{"formula": "PaLi2Cl6(0001) surface", "sg": "P-31c, no. 163", "case": "slab: large", "xc": "the study of adsorption in HSE06 (starting from r2SCAN+rVV10's structures)", "ΔE_ads(CO) at the HSE06 level [eV]": -0.09}
{"formula": "Ruddlesden-Popper Sr2TiO4", "sg": "I4/mmm", "case": "(001) surface", "xc": "the study of adsorption in HSE06 (starting from r2SCAN's structures)", "ΔE_ads(CO) at the HSE06 level [eV]": -0.36}
{"formula": "Al4CuAg3Si4S16(110) surface", "sg": "P-4, no. 81", "case": "slab: large", "xc": "the study of adsorption in HSE06 (starting from r2SCAN's structures)", "remark": "on one of two sides that nearly tie", "ΔE_ads(CO) at the HSE06 level [eV]": -0.59}
{"formula": "GaCuSiTe4(100) surface", "sg": "I-4, no. 82", "case": "slab: large", "xc": "the study of adsorption in HSE06 (starting from r2SCAN's structures)", "ΔE_ads(CO) at the HSE06 level [eV]": -0.59}
{"formula": "rutile PdF2", "sg": "P42/mnm", "case": "(101) surface, slab: large", "xc": "the study of adsorption in HSE06 (starting from r2SCAN's structures)", "ΔE_ads(CO) at the HSE06 level [eV]": -0.80}
{"formula": "Ca3GeI2(001) surface", "sg": "C2/m, no. 12", "case": "slab: large", "xc": "the study of adsorption in HSE06 (starting from r2SCAN+rVV10's structures)", "ΔE_ads(CO) at the HSE06 level [eV]": -0.50}
{"formula": "cobalt thiogallate(100) surface", "sg": "I-4, no. 82", "case": "slab: large", "xc": "the study of adsorption in HSE06 (starting from r2SCAN+rVV10's structures)", "ΔE_ads(CO) at the HSE06 level [eV]": -0.77}
{"formula": "TaTiAgO5(100) surface", "sg": "C2/m, no. 12", "case": "slab: large", "xc": "the study of adsorption in HSE06 (starting from r2SCAN's structures)", "ΔE_ads(CO) at the HSE06 level [eV]": -0.65}
{"formula": "ScNaTe2(10-14) surface", "sg": "R-3m, no. 166", "case": "slab: large", "xc": "the study of adsorption in HSE06 (starting from r2SCAN+rVV10's structures)", "ΔE_ads(CO) at the HSE06 level [eV]": -0.57}
{"formula": "HfCuCsS3(010) surface", "sg": "Cmcm, no. 63", "case": "slab: large", "xc": "the study of adsorption in HSE06 (starting from r2SCAN+rVV10's structures)", "ΔE_ads(CO) at the HSE06 level [eV]": -0.16}
{"formula": "AlAgSiS4(100) surface", "sg": "I-4, no. 82", "case": "slab: large", "xc": "the study of adsorption in HSE06 (starting from r2SCAN's structures)", "ΔE_ads(CO) at the HSE06 level [eV]": -0.57}
{"formula": "ZnAlSbTe", "sg": "R3m", "case": "(11-20) surface, slab: large", "xc": "the study of adsorption in HSE06 (starting from r2SCAN's structures)", "ΔE_ads(CO) at the HSE06 level [eV]": -0.49}
{"formula": "BeZnTe2(102) surface", "sg": "I-42d, no. 122", "case": "slab: large", "xc": "the study of adsorption in HSE06 (starting from r2SCAN+rVV10's structures)", "ΔE_ads(CO) at the HSE06 level [eV]": -0.68}
{"formula": "Y7Sb3Se6(0001) surface", "sg": "P-31m, no. 162", "case": "slab: large", "xc": "the study of adsorption in HSE06 (starting from r2SCAN+rVV10's structures)", "ΔE_ads(CO) at the HSE06 level [eV]": -0.50}
{"formula": "orthorhombic bismuth metasilicate(310) surface", "sg": "Cmc21, no. 36", "xc": "the study of adsorption in HSE06 (starting from r2SCAN's structures)", "ΔE_ads(CO) at the HSE06 level [eV]": -0.14}
{"formula": "Cu2LaKSb2S6(110) surface", "sg": "Pmn21, no. 31", "case": "slab: large", "xc": "the study of adsorption in HSE06 (starting from r2SCAN's structures)", "ΔE_ads(CO) at the HSE06 level [eV]": -0.64}